Simulation summary

single-layer HfSe2/Pb (111) interface by r2SCAN+rVV10 with HSE06 band edges (remark: this method failed a lab check: a barrier's change between two contacts, against spectra) => electron barrier 0.20 eV, hole barrier 0.936 eV
LaSc0.75In0.25O3/KTa0.5Nb0.5O3 on KTa0.75Sb0.25O3(001) by a dielectric-dependent hybrid + SOC => hole barrier from the first layer into the second 0.121 eV, theoretical first layer's gap 6.458 eV, theoretical second layer's gap 3.304 eV
germanium substituting for gallium at the Au(001)/β-Ga2O3(100) interface, 2.83×10¹⁴ atoms/cm² by DFT-r2SCAN (remark: a lone dopant may differ; an idealized interface; this method failed its lab check on Si and Ge) => energy relative to the main interface site (in place of Ga, in the interior of β-Ga2O3) 0.65 eV, energy relative to the main interface site (in place of Ga, in the sixth atomic layer of β-Ga2O3) 0.70 eV, energy relative to the main interface site (in place of Ga, in the fourth atomic layer of β-Ga2O3) 0.24 eV, energy relative to the main interface site (in place of Ga, in the first atomic layer of β-Ga2O3) 0.00 eV
Y3Si5–Si (110) interface, with interfacial Mg by r2SCAN with HSE06 band edges (remark: this method failed its lab check) => electron barrier 0.45 eV, hole barrier 0.67 eV